Simulation summary

| compound | space group | system | theory | remark | result |
|---|---|---|---|---|---|
| Si<sub>2</sub>CGe | R3m, No. 160 | substitutional Ga impurity at the Si site (Ga<sub>Si</sub>) (3-fold site), 1 in 14 | PBEsol | - | energy of substitution -0.92 eV |
| Sc<sub>6</sub>InGaN<sub>8</sub> | Immm, No. 71 | - | LDA | - | electron effective mass m* 0.23 m_0 |
| HfZrO<sub>4</sub> | I4<sub>1</sub>/a, No. 88 | - | PBEsol | - | average volume per atom 11.0 A^3/atom |
| AlBP<sub>2</sub> | - | two-dimensional crystal | PBE+D4 | - | EA 3.68 eV |
| HgTe | F-43m | (110) surface, 14.0 Å film | r2SCAN | - | E<sub>surf</sub> 0.15 J m-2 |
| NiCu | C2/m, No. 12 | (110)-oriented surface, 9.5 Å film | PBEsol | - | E<sub>surf</sub> 2.48 J m-2 |
| KBiS2 | R-3m | (11-20) surface, 8.2 Å film | r2SCAN | - | EA 2.17 eV |
| HfTa<sub>2</sub>C<sub>3</sub> | P-3m1, No. 164 | (10-10)-oriented surface, 5.5 Å film | PET-MAD-S 1.6 (machine-learned potential) | - | E<sub>surf</sub> 3.98 J m-2 |
| InGaTe<sub>2</sub> | P6<sub>3</sub>mc, No. 186 | two-dimensional crystal, 1 layer | r2SCAN+D3(BJ) | doubtful | EA 3.77 eV |
| Sc<sub>4</sub>InAl<sub>3</sub>N<sub>8</sub> | P2/m, No. 10 | - | PBEsol | - | cell length a 5.360 Å; b 3.070 Å; c-axis length 10.23 Å; theoretical density 4.881 g/cc; average nearest-neighbour interatomic distance 2.135 Å; conventional unit-cell parameter β 99.76 ° |
| LaPt<sub>2</sub>GeSi | - | (010) slab, about 11 Å thick ({100} on the underlying tetragonal axes), with Lu for the outermost La | PBE | - | near-Fermi-level density of states (DOS, window half-width ≈ 0.2 eV) 0.503 states/eV per atom |
| AgAu<sub>7</sub> | Fm-3m, No. 225 | neutral Au-site vacancy (V<sub>Au</sub>) (next to 12 Au), 32-atom cell | RPBE | doubtful | near-Fermi-level density of states (DOS, window half-width ≈ 0.4 eV) 0.279 states/eV per atom |
| rhombohedral Ni<sub>3</sub>S<sub>2</sub> | - | (0001)-oriented surface, 9.5 Å film | RPBE | - | near-Fermi-level density of states (DOS, window half-width ≈ 0.2 eV) 0.946 states/eV per atom |
| Zr2Fe3Ga | P63/mmc | Sn substituting for Ga, 1 in 6 | PBEsol | - | near-Fermi-level density of states (DOS, window half-width ≈ 0.4 eV) 0.712 states/eV per atom; spin polarisation in the vicinity of the Fermi level 0.92 %; net spin magnetic moment per cell 21.35 μB; maximum local spin moment 1.518 μB |
| PdNi<sub>4</sub> | C2/m, No. 12 | (001)-oriented surface, 10.6 Å film | PBEsol | - | net magnetic moment μ 0.60 μ_B/atom |
| GdCl3 | P63/m | (0001) surface, 8.1 Å film | PBE | - | E<sub>surf</sub> 0.26 J m-2 |
| TiSiC<sub>2</sub> | R3m, No. 160 | (11-20)-oriented surface, 8.0 Å film | PBE | - | EA 3.56 eV |
| Sc2AlN3 | Immm | (001) surface, 9.2 Å film | vdW-DF2 | - | EA 2.43 eV |
| InAlO3 | C2/m | - | PBE | - | theoretical density 5.592 g/cc; average nearest-neighbour interatomic distance 1.945 Å; cell length a 11.31 Å; b 3.092 Å; c-axis length 6.662 Å; conventional unit-cell parameter β 104.7 ° |
| GaAl<sub>2</sub>P<sub>2</sub>As | Imm2, No. 44 | (010)-oriented surface, 11.7 Å film | PBEsol | - | VBM depth below vacuum 5.32 eV |
| Ta3NbO10 | Pm | - | r2SCAN | - | theoretical density 5.464 g/cc; average nearest-neighbour interatomic distance 1.859 Å; b 3.563 Å; c-axis length 12.12 Å; conventional unit-cell parameter β 90.01 °; avg. distance from Ta to its 5 NNs 1.927 Å |
| Sr<sub>2</sub>SnS<sub>4</sub> | Ama2, No. 40 | neutral Sr-site vacancy (V<sub>Sr</sub>) (7-fold site), 28-atom cell | HSE06@PBE | - | theoretical largest gap near E<sub>F</sub> 2.604 eV; theoretical gap between the highest occupied and lowest unoccupied levels 2.604 eV |
| IrCuAl<sub>2</sub> | Cmme, No. 67 | (110)-oriented surface, 4.3 Å film | PBE | - | E<sub>surf</sub> 1.58 J m-2 |
| monoclinic Sb4SSeTe4 | C2/m | - | PBE+D3(BJ) | - | cell length a 19.56 Å; b 4.163 Å; c-axis length 7.214 Å; theoretical density 6.312 g/cc; average nearest-neighbour interatomic distance 2.948 Å; conventional unit-cell parameter β 97.01 ° |